- dangling bond on a silicon atom with two Si and one O nearest neighbors, in the vicinity of the HfO2/Si(001) interface, 0.6 Å into the Si from interface 2, the lower (001) face of Si against HfO2, total charge 0, reaction: among the atoms of Si• + HF, a step that breaks Hf-F and O-Hf and forms Si-F: r²SCAN + transition-state theory with a kT/h prefactor (remark: one path at one site in one model; a more direct path may be much lower; the reactants have a lower arrangement; not checked against measurements) log10 of the forward rate per second (at 125 °C) 6.2, log10 of the forward rate per second (at 400 °C) 9.2